compound; symmetry; functional; remark; ΔH_f [eV atom⁻¹]; experiment
orthorhombic Hf4Ti2SiGeO16; Pmmm, No. 47; r2SCAN; doubtful: it includes the strain energy of another functional's geometry; -3.28; -
monoclinic Cd3S2Se; C2/m, No. 12; LAK; doubtful: it includes the strain energy of another functional's geometry; -0.74; -
rhombohedral YZnPO; R-3m, No. 166; MACE-MPA-0 (machine-learned potential); -; -1.93; -
tetragonal LaCu2Si2; I4/mmm, No. 139; PBEsol; -; -0.63; -
monoclinic ReMoSbS2; Pm, No. 6; SCAN; doubtful: it includes the strain energy of another functional's geometry; -0.36; -
Pd2CoCuIn8; P422; PET-OMat-S (machine-learned potential); -; -0.17; -
sphalerite (ZnS); -; PET-OMAD-S (machine-learned potential); -; -0.83; formation enthalpy = -202.9 kJ/mol (sphalerite, 298 K)
tetragonal SrPbTi2O6; P4mm, No. 99; PBE; -; -2.74; -